Calculated properties

## In3GaSe4 in R3m
HSE06+D3(BJ) results
heat of formation: -0.59 eV per atom

## AgCaSr₂ in P4mm, tetragonal
HSE06 results
remark: doubtful: it includes the strain energy of another functional's geometry
heat of formation: -0.10 eV per atom

## RhPtW in P4/nmm, tetragonal
PET-OMat-S (machine-learned potential) results
heat of formation: -0.10 eV per atom

## ZnLaPO in R3̄m, rhombohedral
PBEsol results
heat of formation: -1.92 eV per atom

## Hf₃GeO₈ in C2/m, monoclinic
PBEsol results
remark: doubtful: two programs disagree under PBEsol
heat of formation: -3.02 eV per atom

## ZnCu₄Mg in F4̄3m, cubic
rVV10 results
heat of formation: -0.07 eV per atom

## Ga₂CaSiP₂N₂ in Fmm2, orthorhombic
r2SCAN results
heat of formation: -0.58 eV per atom

## AlMo₄C₂As in P6̄m2, hexagonal
BEEF-vdW results
heat of formation: -0.11 eV per atom